- cubic PdMoHf2 [Fm-3m, No. 225], (110) surface, 11.5-Å-thick slab: PET-MAD-S 1.6 (machine-learned potential) γ_surf 2.43 J/m^2
- tetragonal Al2SiSe [I-42d, No. 122], (110) surface, 4.0-Å-thick slab: GGA-PBEsol γ_surf 0.62 J/m^2
- orthorhombic NiPdSr2As4 [Amm2, No. 38], (110) surface, 7.8-Å-thick slab: SevenNet-l3i5 (machine-learned potential) γ_surf 0.50 J/m^2
- Au, (10-11) surface, 12.1-Å-thick slab: TM (remark: doubtful: it includes the strain energy of another functional's geometry) γ_surf 1.19 J/m^2; vs experimental value: Au (fcc, Fm-3m): mean surface energy = 1.4 J/m²